Calculated properties

an O vacancy with added N near the interface of amorphous Al2O3 on amorphous InGaZn4O7, 5.2 Å into the amorphous Al2O3 from interface 1
functional: TASK
remark: one site in one model; shallow levels aren't counted
most stable defect charge state with the Fermi energy at the amorphous InGaZn4O7 valence-band edge: 1 e
equilibrium defect charge in the n-type limit, E_F = E_C of amorphous InGaZn4O7: -1 e

O vacancy with 2 added H atoms near the amorphous HfO2/amorphous InGaZn4O7 interface, 0.9 Å into the amorphous InGaZn4O7 from interface 2
functional: HISS
remark: one site in one model; shallow levels aren't counted; the passivant doesn't stay bonded at the defect; a nearby site is lower; a lower state of another sort isn't counted; includes a wider rearrangement of the stack
most stable defect charge state with the Fermi energy at the amorphous InGaZn4O7 valence-band edge: 4 e
equilibrium defect charge in the n-type limit, E_F = E_C of amorphous InGaZn4O7: 2 e